Simulation summary

surface reaction CHOH_ads → COH_ads + H_ads on NiSi(010) terminated by both Ni and Si atoms (axis convention b < a < c) by harmonic transition-state theory on optB88-vdW//rev-vdW-DF2 (remark: the same calculation in rev-vdW-DF2 missed its lab check on barriers) => log10 of the forward rate constant in s⁻¹ at 200 °C 4.0, log10 of the forward rate constant in s⁻¹ at 300 °C 5.7, log10 of the forward rate constant in s⁻¹ at 400 °C 7.0, log10 k<sub>b</sub> (s⁻¹ per site, unit coverages) at 300 °C 6.9